an isolated pair of neutral Ge and Rh atoms, lowest electronic state found, positive if the Rh end is positive by scalar-relativistic r²SCAN -> dipole moment at a separation of 0.7 Å -2.38 D, dipole moment at a separation of 0.8 Å -2.37 D, dipole moment at a separation of 0.9 Å -0.83 D, dipole moment at a separation of 1 Å -0.04 D, dipole moment at a separation of 1.1 Å -2.57 D, dipole moment at a separation of 1.2 Å -2.05 D
gaseous NbMe5, name: pentamethylniobium by ωB97M-V without VV10//ωB97X-D3(BJ) -> permanent dipole moment (PDM) 1.23 D
gaseous SbMe2(SMe), name: (methanethiolato)dimethylantimony by ωB97M-V without VV10//ωB97X-D3(BJ) -> permanent dipole moment (PDM) 1.29 D
gaseous SbH2(OH) by PBE0-D3(BJ) -> dipole moment of the molecule, μ 1.40 D, energy of the highest occupied molecular orbital -7.68 eV, calculated HOMO–LUMO gap 6.41 eV, zero-point vibrational correction 69.9 kJ mol⁻¹, standard molar entropy S°_m(298 K) 274 J/(mol K), harmonic wavenumber of the strongest infrared band 1916 cm^-1
isolated neutral Hf–Pb atom pair, lowest electronic state found, positive if the Pb end is positive by scalar-relativistic r²SCAN -> dipole moment at a separation of 1.6 Å -2.60 D, dipole moment at a separation of 1.8 Å -1.60 D, dipole moment at a separation of 2 Å -1.40 D, dipole moment at a separation of 2.2 Å -1.92 D, dipole moment at a separation of 2.4 Å -2.36 D
isolated neutral Mg–Nb atom pair, lowest electronic state found, positive if the Nb end is positive by scalar-relativistic r²SCAN -> dipole moment at a separation of 0.5 Å 2.30 D, dipole moment at a separation of 0.6 Å 3.73 D, dipole moment at a separation of 0.7 Å 3.83 D, dipole moment at a separation of 0.8 Å 3.72 D, dipole moment at a separation of 0.9 Å 2.41 D, dipole moment at a separation of 1 Å 1.41 D
gaseous SrCp2 by PBE0-D3(BJ) -> dipole moment of the molecule, μ 0.21 D, energy of the highest occupied molecular orbital -6.09 eV, calculated HOMO–LUMO gap 5.17 eV, zero-point vibrational correction 434.3 kJ mol⁻¹, standard molar entropy S°_m(298 K) 426 J/(mol K), harmonic wavenumber of the strongest infrared band 770 cm^-1
gaseous Zr(C5H5)2Cl2, from the crystal with space group P-1, 4 formula units per primitive cell by rev-vdW-DF2 -> magnitude of the molecular dipole 4.42 D, lowest harmonic frequency 19 cm^-1, average zirconium–chlorine bond length 2.424 Å, average zirconium–carbon bond length 2.532 Å
gaseous Mo(NtBu)2Me, name: bis(tert-butylimido)(methyl)molybdenum by ωB97M-V without VV10//ωB97X-D3(BJ) -> permanent dipole moment (PDM) 0.74 D
gaseous AlCl3(NHMe2), name: trichloro(dimethylamine)aluminium by ωB97M-V without VV10//ωB97X-D3(BJ) -> permanent dipole moment (PDM) 6.52 D
gaseous InHBr2 by PBE0-D3(BJ) -> dipole moment of the molecule, μ 2.12 D, energy of the highest occupied molecular orbital -8.34 eV, calculated HOMO–LUMO gap 6.31 eV, zero-point vibrational correction 19.7 kJ mol⁻¹, standard molar entropy S°_m(298 K) 333 J/(mol K), harmonic wavenumber of the strongest infrared band 1884 cm^-1
gaseous Al(CH3CH(CH3)O)F2 by ωB97X-D3(BJ) -> electric dipole magnitude 2.54 D
gaseous SiI(OMe)3 by PBE0-D3(BJ) -> dipole moment of the molecule, μ 0.40 D, energy of the highest occupied molecular orbital -7.62 eV, calculated HOMO–LUMO gap 7.38 eV, zero-point vibrational correction 342.0 kJ mol⁻¹, standard molar entropy S°_m(298 K) 461 J/(mol K), harmonic wavenumber of the strongest infrared band 1156 cm^-1
gaseous TiH(NEtMe)3 by PBE0-D3(BJ) -> dipole moment of the molecule, μ 2.21 D, energy of the highest occupied molecular orbital -6.25 eV, calculated HOMO–LUMO gap 5.73 eV, zero-point vibrational correction 884.0 kJ mol⁻¹, standard molar entropy S°_m(298 K) 590 J/(mol K), harmonic wavenumber of the strongest infrared band 2984 cm^-1
gaseous AlMeF2, name: difluoro(methyl)aluminium by ωB97M-V without VV10//ωB97X-D3(BJ) -> permanent dipole moment (PDM) 2.28 D
gaseous doublet Ru(SiH3)F4 by ωB97X-D3(BJ) (remark: spin-contaminated; a species has a lower, rearranged form; a species is a high-lying doublet, not what would really form) -> electric dipole magnitude 2.82 D
gaseous ZrMe3 by PBE0-D3(BJ) -> dipole moment of the molecule, μ 0.62 D, energy of the highest occupied molecular orbital -4.73 eV, calculated HOMO–LUMO gap 3.38 eV, zero-point vibrational correction 262.6 kJ mol⁻¹, standard molar entropy S°_m(298 K) 388 J/(mol K), harmonic wavenumber of the strongest infrared band 542 cm^-1
gaseous BrCN, name: cyanogen bromide by ωB97M-V without VV10//ωB97X-D3(BJ) -> permanent dipole moment (PDM) 3.33 D, static electronic polarizability (αxx + αyy + αzz)/3 5.49 Å3
gaseous TaO(OMe), name: methoxooxotantalum by ωB97M-V without VV10//ωB97X-D3(BJ) (remark: spin-contaminated) -> permanent dipole moment (PDM) 2.79 D
an isolated pair of neutral Y and Au atoms, lowest electronic state found, positive if the Au end is positive by scalar-relativistic r²SCAN -> dipole moment at a separation of 0.35 Å -1.66 D, dipole moment at a separation of 0.4 Å -4.91 D, dipole moment at a separation of 0.45 Å -2.14 D, dipole moment at a separation of 0.5 Å -0.15 D, dipole moment at a separation of 0.6 Å -3.27 D, dipole moment at a separation of 0.7 Å -6.84 D
gaseous In(allyl) by PBE0-D3(BJ) -> dipole moment of the molecule, μ 0.72 D, energy of the highest occupied molecular orbital -5.64 eV, calculated HOMO–LUMO gap 4.09 eV, zero-point vibrational correction 178.8 kJ mol⁻¹, standard molar entropy S°_m(298 K) 316 J/(mol K), harmonic wavenumber of the strongest infrared band 817 cm^-1
isolated neutral H–Ba atom pair, lowest electronic state found, positive if the Ba end is positive by scalar-relativistic r²SCAN -> dipole moment at a separation of 0.05 Å 0.22 D, dipole moment at a separation of 0.07 Å 0.08 D, dipole moment at a separation of 0.1 Å 0.54 D, dipole moment at a separation of 0.125 Å 0.50 D, dipole moment at a separation of 0.15 Å 0.54 D, dipole moment at a separation of 0.2 Å 0.85 D
gaseous SiClI3 by PBE0-D3(BJ) -> static dipole moment 0.42 D, HOMO level -7.75 eV, calculated HOMO-LUMO gap 5.38 eV, vibrational energy at 0 K 12.8 kJ mol⁻¹, S° at 298 K 398 J/(mol K)
gaseous Mg(guan)2, guan: N,N'-diisopropyl-2-dimethylamidoguanidinato by PBE0-D3(BJ) -> dipole moment of the molecule, μ 0.12 D, energy of the highest occupied molecular orbital -5.59 eV, calculated HOMO–LUMO gap 5.34 eV, zero-point vibrational correction 1523.1 kJ mol⁻¹, standard molar entropy S°_m(298 K) 825 J/(mol K), harmonic wavenumber of the strongest infrared band 1528 cm^-1